Q: What does SOGGA give for P substituting for C (next to 3 Ti and 3 Zr) in Zr2Ti2VC5 in R-3m (1 in 20)?
A: The ΔE_sub is 0.46 eV.

Task: estimate the r²SCAN+D3(BJ)-ATM result for O_{Cl} (site 2 of 2) in Rb4AuICl2 in No. 10 (1 out of 8) (remark: doubtful: it includes the strain energy of another functional's geometry).
Answer: ΔE_sub 3.21 eV

Q: What does SevenNet-0 (machine-learned potential) give for Zr_{Co} in L21 MnCo2Al (1 out of 16)?
A: The ΔE_sub is 1.53 eV.

Q: What does r²SCAN give for neutral v_{N} (next to 1 Ge and 3 Zr) in Zr3Ge2SiN8 in No. 44 (supercell size: 28 atoms) (remark: doubtful: the moment doesn't fit the electron count, so bands are partly filled on this k-mesh)?
A: The net magnetic moment of the simulation cell (spin only) is 0.707 Bohr magnetons and the maximum local spin moment is 0.064 Bohr magnetons.

Q: What does PBEsol give for the (110) facet of Ta4Ru3Al in No. 123 (4.2 Å thick layer)?
A: The WF is 4.35 eV.

Task: estimate the vdW-DF3-opt1 result for a sheet of Sb6S3Se2Te4 in Cm (1 layer) (remark: doubtful: it includes the strain energy of another functional's geometry).
Answer: formation energy from the elements -0.15 eV per atom

Task: estimate the r²SCAN result for Mg2In6Ga in No. 71.
Answer: near-Fermi-level density of states (DOS, window half-width ≈ 0.4 eV) 0.392 states/eV per atom

Task: estimate the r²SCAN result for neutral Hf_{Nb} in TiHf2NbC4 in No. 10 (supercell size: 32 atoms).
Answer: near-Fermi-level density of states (DOS, window half-width ≈ 0.4 eV) 0.190 states/eV per atom

Q: What does HISS give for the (010) facet of RbAgH2Br4 in No. 23 (12.1 Å thick layer)?
A: The electron affinity is 2.31 eV.

Q: What does LDA give for the (100) facet of stannite Cu2FeSnS4 (10.8 Å thick layer) (remark: not the ground state)?
A: The specific surface energy is 1.03 J/m2.

Q: What does SCAN give for Fe6NiPt in No. 123?
A: The theoretical band-gap energy is 0.00 eV.

Task: estimate the vdW-DF2 result for Cl_{S} (4-fold site) in Ir3S8 in No. 148 (1 out of 24).
Answer: near-Fermi-level density of states (DOS, window half-width ≈ 0.4 eV) 0.235 states/eV per atom